First-principles data

HSE gives BaCaN4 (space group C2) (-1% biaxial strain in the (001) plane) a volume per atom of 16 Å³ per atom. GGA-PBEsol gives CaPdCuGa2 (space group I-4m2, tetragonal) a volume per atom of 18 Å³ per atom. r²SCAN gives LuAsS2 (space group Cm, monoclinic) a volume per atom of 26 Å³ per atom. HSE gives Sc2InAl3N6 (space group P-3m1, trigonal) (-0.8% biaxial strain in the (0001) plane) a volume per atom of 10 Å³ per atom.